Simulation summary

r²SCAN+U run on Sr2NiWO6 (C2/m) finished: mean Bader charge (Sr) = 1.64 e, mean Bader charge (Ni) = 1.38 e, mean Bader charge (W) = 3.16 e, mean Bader charge (O) = -1.30 e
r²SCAN run on BaGaSn (P63/mmc) finished: mean Bader charge (Ba) = 1.22 e, mean Bader charge (Ga) = -0.44 e, mean Bader charge (Sn) = -0.78 e
r²SCAN run on BaZnIn3 (I4mm) finished: mean Bader charge (Ba) = 1.23 e, mean Bader charge (Zn) = -0.32 e, mean Bader charge (In) = -0.30 e
r²SCAN+rVV10 run on Ba5Bi2O2 (C2/m) finished: mean Bader charge (Ba) = 1.31 e, mean Bader charge (Bi) = -1.80 e, mean Bader charge (O) = -1.47 e
r²SCAN+rVV10 run on RbGaPaCl6 (P-31c) finished: mean Bader charge (Rb) = 0.88 e, mean Bader charge (Ga) = 0.80 e, mean Bader charge (Pa) = 2.48 e, mean Bader charge (Cl) = -0.69 e
r²SCAN run on La2Ti3O9 (P21) finished: mean Bader charge (La) = 2.24 e, mean Bader charge (Ti) = 2.25 e, mean Bader charge (O) = -1.25 e
r²SCAN run on Pd6Cu2Ag (P-6m2) finished: mean Bader charge (Pd) = -0.10 e, mean Bader charge (Cu) = 0.24 e, mean Bader charge (Ag) = 0.12 e
r²SCAN run on MnZn15 (P-6m2) finished: mean Bader charge (Mn) = 0.41 e, mean Bader charge (Zn) = -0.03 e
r²SCAN run on Sc4MnRh5 (P4/mmm) finished: mean Bader charge (Sc) = 1.57 e, mean Bader charge (Mn) = 0.75 e, mean Bader charge (Rh) = -1.41 e
r²SCAN run on La2Rh12Si7 (P-6) finished: mean Bader charge (La) = 1.58 e, mean Bader charge (Rh) = -0.71 e, mean Bader charge (Si) = 0.77 e
r²SCAN run on Sc2AsS (P63/mmc) finished: mean Bader charge (Sc) = 1.65 e, mean Bader charge (As) = -1.81 e, mean Bader charge (S) = -1.49 e
r²SCAN run on ordered La3Mg0.5Zn1.5 (P21/m) finished: mean Bader charge (La) = 0.73 e, mean Bader charge (Mg) = -0.55 e, mean Bader charge (Zn) = -1.29 e
r²SCAN run on La2IrPt3Sb4 (P-4m2) finished: mean Bader charge (La) = 1.64 e, mean Bader charge (Ir) = -1.07 e, mean Bader charge (Pt) = -1.16 e, mean Bader charge (Sb) = 0.32 e
r²SCAN run on MgZrSn (Pnma) finished: mean Bader charge (Mg) = 1.51 e, mean Bader charge (Zr) = 1.06 e, mean Bader charge (Sn) = -2.56 e
r²SCAN run on Y2Ir3Al (R-3m) finished: mean Bader charge (Y) = 1.67 e, mean Bader charge (Ir) = -1.75 e, mean Bader charge (Al) = 1.92 e
r²SCAN run on TlPdIO6 (P312) finished: mean Bader charge (Tl) = 0.91 e, mean Bader charge (Pd) = 1.52 e, mean Bader charge (I) = 3.49 e, mean Bader charge (O) = -0.99 e
r²SCAN+U run on NaBa3NpO6 (R-3c) finished: mean Bader charge (Na) = 0.86 e, mean Bader charge (Ba) = 1.55 e, mean Bader charge (Np) = 2.56 e, mean Bader charge (O) = -1.34 e
r²SCAN+U+rVV10 run on Rb3Tl3CuCl8 (C2/m) finished: mean Bader charge (Rb) = 0.86 e, mean Bader charge (Tl) = 0.73 e, mean Bader charge (Cu) = 1.08 e, mean Bader charge (Cl) = -0.73 e
r²SCAN run on LiSr6Ru2O12 (C2/m) finished: mean Bader charge (Li) = 0.90 e, mean Bader charge (Sr) = 1.60 e, mean Bader charge (Ru) = 2.11 e, mean Bader charge (O) = -1.23 e
r²SCAN+rVV10 run on Ge4SiSe6 (Cc) finished: mean Bader charge (Ge) = 0.72 e, mean Bader charge (Si) = 2.23 e, mean Bader charge (Se) = -0.85 e
r²SCAN+rVV10 run on Mg3MnTe4 (P-4m2) finished: mean Bader charge (Mg) = 1.60 e, mean Bader charge (Mn) = 0.98 e, mean Bader charge (Te) = -1.45 e
r²SCAN run on Sc2CoNi3 (R-3m) finished: mean Bader charge (Sc) = 1.49 e, mean Bader charge (Co) = -0.63 e, mean Bader charge (Ni) = -0.78 e
r²SCAN+rVV10 run on NaMn(SCN)3·3H2O (P-3) finished: mean Bader charge (Na) = 0.89 e, mean Bader charge (Mn) = 1.48 e, mean Bader charge (C) = 0.54 e, mean Bader charge (O) = -1.24 e, mean Bader charge (N) = -1.47 e, mean Bader charge (H) = 0.60 e
r²SCAN run on Ca2H2(CN2) (P-3m1) finished: mean Bader charge (Ca) = 1.55 e, mean Bader charge (C) = 1.73 e, mean Bader charge (N) = -1.67 e, mean Bader charge (H) = -0.75 e
r²SCAN+rVV10 run on RbNpTeSe (R3m) finished: mean Bader charge (Rb) = 0.78 e, mean Bader charge (Np) = 1.73 e, mean Bader charge (Te) = -1.21 e, mean Bader charge (Se) = -1.31 e
r²SCAN run on Sc4GeAs2S (P2/m) finished: mean Bader charge (Sc) = 1.65 e, mean Bader charge (Ge) = -1.75 e, mean Bader charge (As) = -1.69 e, mean Bader charge (S) = -1.47 e
r²SCAN run on CrAl5 (R-3c) finished: mean Bader charge (Cr) = -0.34 e, mean Bader charge (Al) = 0.07 e
r²SCAN+rVV10 run on CaYInBr6 (P-31c) finished: mean Bader charge (Ca) = 1.56 e, mean Bader charge (Y) = 2.09 e, mean Bader charge (In) = 0.79 e, mean Bader charge (Br) = -0.74 e
r²SCAN run on B2 RuGa finished: mean Bader charge (Ru) = -0.56 e, mean Bader charge (Ga) = 0.56 e
r²SCAN run on Y5ON4 (Immm) finished: mean Bader charge (Y) = 1.91 e, mean Bader charge (O) = -1.54 e, mean Bader charge (N) = -2.00 e
r²SCAN+rVV10 run on Y2MoTe3O12 (Pnma) finished: mean Bader charge (Y) = 2.32 e, mean Bader charge (Mo) = 2.73 e, mean Bader charge (Te) = 2.42 e, mean Bader charge (O) = -1.22 e
r²SCAN run on Ca3Au4Zn4 (Immm) finished: mean Bader charge (Ca) = 1.45 e, mean Bader charge (Au) = -1.20 e, mean Bader charge (Zn) = 0.12 e